Simulation summary

| compound | space group | case | theory | remark | result |
|---|---|---|---|---|---|
| BiSbSeTe2 | R3m | neutral Bi vacancy, under +2.4% of biaxial strain in the (0001) plane, 35-atom cell | PBE+D3(BJ) | doubtful: the moment doesn't fit the electron count, so bands are partly filled on this k-mesh | M_tot per cell 0.636 μ_B; maximum site-projected spin moment 0.048 μ_B |
| InGaS2 | P-6m2 | neutral In vacancy, 32-atom cell | LDA | doubtful | M_tot per cell 0.000 μ_B; maximum site-projected spin moment 0.000 μ_B |
| N₂ScY | #156 | neutral native N interstitial, supercell of 36 atoms | PBEsol | - | M_tot per cell 1.062 μ_B; maximum site-projected spin moment 0.143 μ_B |
| AlPS4 | P-42c | Sn substituting for Al, 1 in 4 | PBE+D3(BJ) | - | M_tot per cell 0.998 μ_B; maximum site-projected spin moment 0.201 μ_B |
| lithium gallium sulfide | #160 | neutral Ga vacancy, supercell of 28 atoms | PBE | doubtful: the moment doesn't fit the electron count, so bands are partly filled on this k-mesh | M_tot per cell 1.224 μ_B; maximum site-projected spin moment 0.513 μ_B |
| MoSeTe | #187 | Bi at the Mo position (next to 6 Se), 1-in-8 replacement | HSEsol | doubtful | M_tot per cell 0.500 μ_B; maximum site-projected spin moment 0.142 μ_B |
| ordered Hf₀.₂₅Ti₀.₇₅O₂ | #71 | Nb at the Ti position (site 2 of 2), 16.7% Nb doping | mBJ | doubtful: the moment doesn't fit the electron count, so bands are partly filled on this k-mesh | M_tot per cell 0.601 μ_B; maximum site-projected spin moment 0.242 μ_B |
| chromium orthovanadate-III | - | Mo at the vanadium position, 16.7% Mo doping | PBE | doubtful: the moment doesn't fit the electron count, so bands are partly filled on this k-mesh | M_tot per cell 18.78 μ_B; maximum site-projected spin moment 2.390 μ_B |
| bismuth tribromide | #12 | Si at the Bi position, 1-in-8 replacement | PBEsol+D3 | - | M_tot per cell 1 μ_B; maximum site-projected spin moment 0.314 μ_B |
| MgAl2H8 | - | Cd substituting for Al in a sheet, 1 in 8 | PBEsol | doubtful | M_tot per cell 1 μ_B |
| ordered Hf₀.₅Zr₀.₂₅Ti₀.₂₅O₂ | #25 | F at the O position (site 2 of 6), 1-in-16 replacement | r2SCAN | - | M_tot per cell 1 μ_B; maximum site-projected spin moment 0.783 μ_B |
| TaAsO5 | P4/nmm | neutral O vacancy (next to 2 Ta), 28-atom cell | PBE | doubtful: the moment doesn't fit the electron count, so bands are partly filled on this k-mesh | M_tot per cell 1.333 μ_B; maximum site-projected spin moment 0.508 μ_B |
| AuLiO | #67 | neutral Li vacancy, supercell of 24 atoms | PBEsol | doubtful | M_tot per cell 0.256 μ_B; maximum site-projected spin moment 0.043 μ_B |
| O₇ScSi₂Y | #5 | neutral Si vacancy, supercell of 33 atoms | LDA | - | M_tot per cell 0.000 μ_B; maximum site-projected spin moment 0.000 μ_B |
| YGa2N3 | P3m1 | Zn substituting for Ga (site 2 of 2), 1 in 8 | r2SCAN+rVV10 | - | M_tot per cell 1 μ_B; maximum site-projected spin moment 0.194 μ_B |
| HfSnS2Se2 | P3m1 | Fe substituting for Sn, 1 in 4 | rev-vdW-DF2 | doubtful | M_tot per cell 1.988 μ_B |
| Au₂Ge₂MgTi | #160 | Sb at the Ge position (10-fold site), 1-in-8 replacement | PBEsol | doubtful | M_tot per cell 0.272 μ_B; maximum site-projected spin moment 0.067 μ_B |
| 4H-germanium carbide | - | neutral C vacancy (site 2 of 2), -2% biaxial strain in the (0001) plane, 32-atom supercell | LDA | doubtful | M_tot per cell 0.429 μ_B; maximum site-projected spin moment 0.099 μ_B |
| ordered Mg₀.₅Zn₀.₅O | #156 | N at the O position (next to 1 Mg and 3 Zn), 2.78% N doping | PBEsol | - | M_tot per cell 1 μ_B; maximum site-projected spin moment 0.440 μ_B |
| ordered Mg₂Ge₀.₅Sn₀.₅O₄ | #156 | Ag at the Mg position (site 2 of 2), 1-in-8 replacement | PBE | - | M_tot per cell 0.996 μ_B; maximum site-projected spin moment 0.445 μ_B |
| Na2LiAlH6 | Fm-3m | Pb substituting for Li, 1 in 4 | mBJ | doubtful | M_tot per cell 0.407 μ_B; maximum site-projected spin moment 0.130 μ_B |
| MgO₂Sn | #11 | Ga at the Sn position, 1-in-8 replacement | r2SCAN | - | M_tot per cell 1 μ_B; maximum site-projected spin moment 0.088 μ_B |
| tantalum(V) oxide | #65 | N at the O position (site 1 of 3), 1-in-20 replacement | PBE | - | M_tot per cell 1 μ_B; maximum site-projected spin moment 0.674 μ_B |
| ordered Ge₁.₅Si₁.₅N₄ | #174 | C at the N position (next to 2 Ge and 1 Si), 1-in-16 replacement | optB86b-vdW | - | M_tot per cell 0.999 μ_B; maximum site-projected spin moment 0.361 μ_B |